First-principles data

With rev-vdW-DF2//r2SCAN+rVV10, we obtain for the reaction MoOCl4 → MoOCl3* + Cl* at a full inhibitor layer of butanal (bound by butanal → C4H7O* + ½ H2; 4.0 per nm²) on clean (110) surface of tungsten (1.48 nm² periodic slab model) (remark: not checked against measurements; the inhibitors move aside, over an unknown barrier; the top may be a constrained point on the way into the layer) a transition-state energy relative to the separated reactants of -0.76 eV. With r2SCAN with HSE06 band edges + a hydrogenic model with r2SCAN's band mass, we obtain for Bi on Zn's site in ZnInGaO4 (space group R3m) (remark: spin-orbit coupling matters here, and is left out; the host's gap may be too narrow) a (1+/0) thermodynamic transition level above the valence band edge of 3.00 eV and a (1+/0) thermodynamic transition level below the conduction band edge of 0.03 eV. Calculations on an In atom (neighbours O at 2.04, 2.09, 2.13, 2.19 and 2.37 Å; nearest metal In at 3.24 Å; 2.88 Å from the defect) at interstitial H (charge +1; as a hydroxyl; nearest metals In at 2.5 Å, In at 2.7 Å, In at 2.7 Å, In at 2.9 Å and In at 3.2 Å) in amorphous indium-gallium oxide (3:1 In:Ga) with DFT-r2SCAN (remark: not checked against measurements; a learned potential made the glass; without the cell's charged background, about 0.2 eV higher per unit of positive charge; with the core hole its sign may differ) yield an In 1s XPS binding energy shift (initial-state approximation) referenced to the mean of all In sites in the defect-free film of 0.33 eV and an initial-state In 1s core-level binding energy shift relative to the same atom in the defect-free structure of 0.38 eV. With DFT-r2SCAN, we obtain for an In atom (neighbours O at 2.11, 2.12, 2.15, 2.21, 2.25 and 2.39 Å; nearest metal Zn at 2.93 Å; 5.15 Å from the defect) at an O vacancy (charge +1; the missing O was bonded to 1 In, 1 Ga and 2 Zn; nearest metals Ga at 1.8 Å, Zn at 2.2 Å, Zn at 2.3 Å, In at 2.5 Å and Zn at 3.5 Å) in amorphous In-Ga-Zn-O (In:Ga:Zn = 2:1:3) (remark: not checked against measurements; a learned potential made the glass; this method's Ga and In couplings were 30 to 70% too small in two measured radicals; the isotropic part lacks core polarization; this form is never the stable one in HSE06) a ¹¹⁵In hyperfine tensor average (Axx + Ayy + Azz)/3 of 47.8 MHz, a ¹¹⁵In HFCC (smallest-magnitude principal component) of 45.5 MHz, an intermediate-magnitude principal value of the ¹¹⁵In hyperfine tensor of 46.1 MHz and a largest-magnitude eigenvalue of the In-115 hyperfine matrix of 51.9 MHz. Calculations on interstitial fluorine in amorphous indium gallium oxide (In:Ga = 1:5) (charge: -1, species: fluoride, F neighbors: Ga 1.87 Å, Ga 2.16 Å) with DFT-r2SCAN (remark: a learned potential made the glass) yield a highest harmonic vibrational frequency of the defect atoms (host fixed) of 484 cm⁻¹ and a Bader effective charge of that F of -0.80 e. Calculations on the reaction O-Zr(NMe2)3* + H2O → O-Zr(NMe2)2(OH)* + HNMe2 (co-reactant's ligand exchange; following O-H* + Zr(NMe2)4 → O-Zr(NMe2)3* + HNMe2; the grafted Zr is bonded to one O and one OH of the surface) on hydroxylated (101) surface of α-cristobalite SiO2, 4.9 OH nm⁻², all single silanols (1.63 nm² simulation cell) with HSE06-D3(BJ)//r2SCAN+rVV10 (remark: not checked against measurements; the starting surface has a lower form) yield an E_ads of the unreacted molecule (negative = bound) of -0.62 eV and a reaction energy from separated reactants to separated products, best site found of -0.62 eV. Calculations on a threefold-coordinated Si atom with one dangling bond and three C neighbours, near the interface between SiO2 and the polar (0001) and (000-1) faces of 4H-SiC (model no. 2) (0.7 Å into the 4H-SiC from interface 1, the Si face, (0001), of 4H-SiC against SiO2, total charge 0, reaction: Si• + H2 → Si-H + H) with RPBE (remark: one path at one site in one model; the same calculation in HSE06 missed its lab check) yield an initial-state energy relative to the isolated neutral dangling bond and gas-phase H2 of 0.89 eV and a ΔE of reaction, isolated reactants to isolated products of 1.07 eV. With HSE06 (partly with r2SCAN force constants) + T-matrix and Boltzmann transport, we obtain for F substituting for O in rutile germania (space group P42/mnm, No. 136) (charge state +1, free-carrier scattering neglected, defect concentration 1 × 10²⁰ cm⁻³, directionally averaged) (remark: the same calculation in r2SCAN missed its lab check on dopants that give free carriers; the defect's scattering is probably a little low) a lattice thermal conductivity κL at 300 K for a boundary mean free path of 20 nm of 14.2 W m-1 K-1, a lattice thermal conductivity κL at 300 K for a boundary mean free path of 100 nm of 25.3 W m-1 K-1 and a lattice thermal conductivity κL at 300 K for a boundary mean free path of 1000 nm of 38.6 W m-1 K-1. Calculations on the gas-phase oxidative-addition pathway from Rh(CH2CHCH2)(CO)2 + HI to RhH(CH2CHCH2)I(CO)2 with PBE0-D3(BJ)//ωB97X-D3(BJ) (remark: the same calculation in ωB97M-V missed its lab check on activation energies; part of the path wasn't followed, so the barrier may be higher) yield a Δ‡H at 298 K (singlet PES, referenced to separated reactants) of -12.5 kJ mol⁻¹. With ωB97X-D3(BJ), we obtain for the homogeneous gas reaction in which TaI5 and Zn(C2H5)2 swap ligands to yield Ta(C2H5)I4 and Zn(C2H5)I a d(Ta–C) of the new bond in the first product of 2.14 angstrom, a Mayer bond order between the newly bonded Ta and C atoms in the first product of 1.07, a Hirshfeld charge q(Ta) in the first product of 0.43 e, a d(Zn–I) of the new bond in the second product of 2.42 angstrom, a Zn–I Mayer bond order in the second product (new bond) of 1.10 and a Hirshfeld charge of the zinc atom in the second product of 0.45 e. Calculations on CCHCHCHC* dissociation to CCHCHCC* + H* at the (211) surface of iridium with rev-vdW-DF2 (remark: not checked against measurements) yield a ΔE of reaction with adsorbates at infinite separation of -0.01 eV. Calculations on the (101) twin boundary in monoclinic HfO2 with DFT-PBEsol (remark: not checked against measurements) yield a W_sep (work of separation) of 2.85 J m⁻². With DFT-PBEsol, we obtain for Ru80C20 in amorphous form (from a melt-quench simulation) (remark: not fully relaxed; a learned potential made the glass) a minimum C–C pair distance r_min of 2.65 angstrom, a C–Ru distance of closest approach of 1.92 angstrom and a minimum Ru–Ru pair distance r_min of 2.29 angstrom. With PBEsol on r2SCAN+rVV10 geometries, we obtain for (Er, H) co-doped anatase TiO2 (1 Er_Ti + 1 H_i in 8 f.u.) (lowest-energy ordering found, mechanically free, monoclinic Cm, ideal anatase axes chosen so that a ≤ b) (remark: this method missed its lab check) an electronic contribution to the permittivity along a of 5.95, a high-frequency relative permittivity ε∞ in the b direction of 6.24 and a clamped-ion dielectric constant in the c direction of 5.64. Calculations on the gas-phase dissociative ionization e⁻ + Ru(allyl)Cl(CO) → Ru(allyl)(CO)⁺ + Cl + 2 e⁻ with r2SCAN-D4//ωB97X-D3(BJ) (remark: not checked against measurements) yield a thermodynamic threshold (T = 0 K) of 11.18 eV. With HSE06 on r2SCAN+rVV10 geometries, we obtain for rs-GaN with 18.8% Zr and 6.25% charge-compensating vacancies on the cation sites (fully relaxed Ga36Zr9N48 supercell, one special quasi-random structure) (remark: not checked against measurements) a valence band offset relative to the wurtzite phase (anion-aligned) of -0.29 eV and a lowest unoccupied level relative to that of the wurtzite phase, aligned at the anions of -0.07 eV. With HISS, we obtain for a threefold-coordinated Si atom (two Si neighbors, one Ge neighbor, one dangling bond) near the interface of nitrided SiO2 on Si0.75Ge0.25(110) strained to the in-plane lattice constant of Si (0.7 Å from interface 1 on the Si0.75Ge0.25 side) (remark: one site in one model; the same calculation in HSE06 failed its lab check on Si and SiC) a Fermi level position above the Si0.75Ge0.25 VBM where the stable charge state changes between 0 and -1 of 1.01 eV. Calculations on a freestanding (101)-oriented monoclinic Hf0.5Zr0.5O2 (P21/c) thin film with a thickness of 8 cation layers (Hf and Zr alternating from plane to plane, clean and uncapped) with one-shot HSE06 on r2SCAN+rVV10 orbitals and geometries (remark: not checked against measurements; the k-mesh can miss a band edge) yield an ionisation energy (mean of both faces) of 7.08 eV, an Eea averaged over the two sides of 1.38 eV and a theoretical band gap Eg (counting any surface states) of 5.7 eV. With ωB97M-V without VV10//ωB97X-D3(BJ), we obtain for gaseous SiCl2(NEt2) (name: dichloro(diethylamido)silicon) a net dipole moment of 3.10 D. Calculations on Br substituting for O in magnesium oxide ([defect] = 1×10²⁰ cm⁻³, q = +1, ignoring scattering from mobile carriers) with PBEsol (partly with r2SCAN force constants) + T-matrix and Boltzmann transport (remark: the same calculation in r2SCAN missed its lab check on dopants that give free carriers; the defect's scattering is probably a little low) yield a lattice thermal conductivity reduction at 300 K of 31 % and a thermal resistivity increment ΔW (300 K) of 8.2 m K/kW. With PBEsol on rescaled r2SCAN geometries, we obtain for an unsupported (111) film with a thickness of 1.81 nm, made of cubic tantalum (space group Im-3m, No. 229) (19-atomic-layer film with current flowing along [10-1] at 300 K) (remark: not checked against measurements; functionals differ widely on its moments) a ballistic conductance per unit width for a Fermi level shift of -0.2 eV of 17.0 G₀/nm, a ballistic conductance per unit width for a Fermi level shift of -0.1 eV of 16.8 G₀/nm, a ballistic conductance per unit width for a Fermi level shift of +0.1 eV of 15.3 G₀/nm and a ballistic conductance per unit width for a Fermi level shift of +0.2 eV of 14.4 G₀/nm. Calculations on CCO adsorbed on Rh(111) with an O precoverage of 7.9 nm⁻² (periodic surface cell of 1.01 square nanometres) with rev-vdW-DF2 (remark: the layer rearranges into a higher form than its reference, and a lower one may exist; the search may have missed a lower arrangement of the layer) yield a net atoms-in-molecules (AIM) charge of the adsorbate of -0.18 e, a change in work function due to adsorption of -0.34 eV and a highest harmonic wavenumber of the adsorbate of 2090 cm⁻¹. Calculations on the gas-phase dissociation dmamp → (CH3)2NCH2C(O)CH3 + CH3 (parent molecule: 1-dimethylamino-2-methyl-2-propoxyl radical) with B2GP-PLYP-D3(BJ)//ωB97X-D3(BJ) (remark: not checked against measurements) yield a bond dissociation energy at 0 K of -0.01 eV. With PBE0-D3(BJ)//ωB97X-D3(BJ), we obtain for the gas-phase dissociative electron attachment e⁻ + BMe2(StBu) → BMe2⁻ + StBu (remark: not checked against measurements) a thermodynamic threshold (T = 0 K) of 4.52 eV.